Simulation summary

cubic Mg3CdS4 (P-43m), -3% biaxial strain in the (111) plane by DFT-PBEsol → hole mass (harmonic mean over directions) 0.582 m_e, energy relative to the unstrained cell 13.76 meV/atom, mean in-plane stress, positive in tension -3.164 GPa